DFT results

At the detailed balance with unit sticking on rev-vdW-DF2 level, the cyclic adsorbate cyclo[CH2CH2CH2CH2CH2CH2] on a Mo(111) slab (remark: this method missed its lab check on binding energies) shows a lg(k_des/s⁻¹) at T = 200 °C of 9.1, a lg(k_des/s⁻¹) at T = 300 °C of 10.1 and a lg(k_des/s⁻¹) at T = 400 °C of 10.8. According to detailed balance with unit sticking on optB88-vdW//rev-vdW-DF2, SiF3CH3 adsorbed on Si-terminated NbSi2(10-12) (remark: the same calculation in rev-vdW-DF2 missed its lab check on binding energies) has a lg(k_des/s⁻¹) at T = 200 °C of 11.7, a lg(k_des/s⁻¹) at T = 300 °C of 12.2 and a lg(k_des/s⁻¹) at T = 400 °C of 12.6. At the detailed balance with unit sticking on rev-vdW-DF2 level, Ru(hfac)2(CO)2 adsorbed on Ru(0001) (hfac: hexafluoroacetylacetonate) (remark: this method missed its lab check on binding energies) shows a lg(k_des/s⁻¹) at T = 200 °C of -15.2, a lg(k_des/s⁻¹) at T = 300 °C of -8.8 and a lg(k_des/s⁻¹) at T = 400 °C of -4.4. According to detailed balance with unit sticking on rev-vdW-DF2, C2H2 adsorbed on Si-terminated hexagonal MoSi2(10-11) (remark: this method missed its lab check on binding energies) has a lg(k_des/s⁻¹) at T = 200 °C of -11.0, a lg(k_des/s⁻¹) at T = 300 °C of -6.0 and a lg(k_des/s⁻¹) at T = 400 °C of -2.6. At the detailed balance with unit sticking on rev-vdW-DF2 level, CH3CH(CH3)OH(ads) on the mixed Si–Ti termination of C54-TiSi2(131) (unit cell edges a < b < c) (remark: this method missed its lab check on binding energies) shows a lg(k_des/s⁻¹) at T = 200 °C of 1.4, a lg(k_des/s⁻¹) at T = 300 °C of 4.0 and a lg(k_des/s⁻¹) at T = 400 °C of 5.7. At the detailed balance with unit sticking on rev-vdW-DF2 level, AlH2(CH3) adsorbed on the Al/Sc termination of Al3Sc(111) (remark: this method missed its lab check on binding energies; some starts fell apart, so it may be short-lived) shows a lg(k_des/s⁻¹) at T = 200 °C of -3.6, a lg(k_des/s⁻¹) at T = 300 °C of 0.0 and a lg(k_des/s⁻¹) at T = 400 °C of 2.4. At the detailed balance with unit sticking on optB88-vdW//rev-vdW-DF2 level, Cu(iPr-amd) adsorbed on Cu(111) (iPr-amd: N,N'-diisopropylacetamidinate) (remark: the same calculation in rev-vdW-DF2 missed its lab check on binding energies) shows a lg(k_des/s⁻¹) at T = 200 °C of -13.0, a lg(k_des/s⁻¹) at T = 300 °C of -7.4 and a lg(k_des/s⁻¹) at T = 400 °C of -3.5. At the detailed balance with unit sticking on r²SCAN+rVV10//rev-vdW-DF2 level, cyclopentadiene (C5H6) on the mixed Co/Si termination of CoSi(100) (remark: the same calculation in rev-vdW-DF2 missed its lab check on binding energies; the slab's lower magnetic state isn't used) shows a lg(k_des/s⁻¹) at T = 200 °C of 0.5, a lg(k_des/s⁻¹) at T = 300 °C of 3.6 and a lg(k_des/s⁻¹) at T = 400 °C of 5.7. At the detailed balance with unit sticking on rev-vdW-DF2 level, CH3CH2CH2CH3 adsorbed on the Ir (211) facet (remark: this method missed its lab check on binding energies) shows a lg(k_des/s⁻¹) at T = 200 °C of 8.3, a lg(k_des/s⁻¹) at T = 300 °C of 9.6 and a lg(k_des/s⁻¹) at T = 400 °C of 10.4. According to detailed balance with unit sticking on rev-vdW-DF2, atomic Cl adsorbed on Sc/Si-terminated ScSi(010) (axes c < a < b) (remark: this method missed its lab check on binding energies; the program warned about an electronic state) has a lg(k_des/s⁻¹) at T = 200 °C of -36.9, a lg(k_des/s⁻¹) at T = 300 °C of -28.0 and a lg(k_des/s⁻¹) at T = 400 °C of -21.7. At the detailed balance with unit sticking on r²SCAN+rVV10//rev-vdW-DF2 level, AlBr2Cl adsorbed on Al-terminated Al3Ta(110) (remark: the same calculation in rev-vdW-DF2 missed its lab check on binding energies) shows a lg(k_des/s⁻¹) at T = 200 °C of -8.8, a lg(k_des/s⁻¹) at T = 300 °C of -4.3 and a lg(k_des/s⁻¹) at T = 400 °C of -1.2. At the detailed balance with unit sticking on r²SCAN+rVV10//rev-vdW-DF2 level, CH2CO adsorbate on CoSi2(111), Si-terminated (remark: the same calculation in rev-vdW-DF2 missed its lab check on binding energies) shows a lg(k_des/s⁻¹) at T = 200 °C of -2.5, a lg(k_des/s⁻¹) at T = 300 °C of 1.1 and a lg(k_des/s⁻¹) at T = 400 °C of 3.6.